Computed values

DFT-LDA run on Fe (Im-3m, no. 229), (110) surface plane, 13.6 Å film finished: vacuum work function = 5.24 eV [expt.: work function = 5.05 eV (bcc, single crystal, (110) face)]
GGA-PBEsol run on Ba2CaPbTi4O12 (I4mm, no. 107) finished: atomic volume = 12.3 Å³ per atom
PBE+D3(BJ) run on Sn3GeS4Se4 (P3m1) finished: enthalpy of formation = -0.37 eV atom⁻¹
r2SCAN meta-GGA run on TiSe (Pnma, no. 62), substitutional Sn impurity at the Ti site, 25% Sn finished: electronic DOS in a window of about ±0.4 eV centered on the Fermi energy = 0.625 states/eV per atom
DFT-LDA run on Cs8Mg4Sb3AsI4 (P1, no. 1) finished: electron effective mass = 0.20 mₑ
r2SCAN meta-GGA run on InGaZnO4 (R3m, no. 160), (11-20) surface plane, 6.6 Å film finished: surface formation energy = 1.21 J m-2
PBE+D3(BJ) run on PdTeSe (P3m1, no. 156) finished: unit-cell parameter a = 3.915 Å, length of lattice vector c = 14.61 Å
DFT-LDA run on 4H-SiC (P63mc), neutral C vacancy (site 2 of 2), under -0.75% of biaxial strain in the (0001) plane, 32-atom cell, C-rich (remark: doubtful: it includes the strain energy of another functional's geometry) finished: E_form = 4.08 eV
GGA-PBEsol run on GeSiO4 (C2221, no. 20), neutral Ge-on-Si antisite defect, 24-atom cell, from the pure elements finished: E_form = 3.55 eV
r2SCANh run on YScInN3 (P3m1, no. 156), substitutional La impurity at the Y site (site 1 of 2), 1 in 6 (remark: doubtful: the step to a band edge, which was taken from another method's bands, may not hold here) finished: calculated largest gap near E_F = 1.968 eV, calculated gap between the highest occupied and lowest unoccupied levels = 1.968 eV
r2SCAN+D3(BJ) run on PtSTe (P-3m1, no. 164), substitutional Bi impurity at the Te site, 1 in 8 finished: unit-cell parameter a = 3.804 Å, length of lattice vector c = 10.04 Å, average nearest-neighbor distance at the 3-coordinate dopant site = 2.764 Å, per-atom volume change ΔV/V_0 = 0.438 %
DFT-LDA run on In4AsP3 (P-43m) (remark: doubtful: it includes the strain energy of another functional's geometry) finished: enthalpy of formation = -0.19 eV atom⁻¹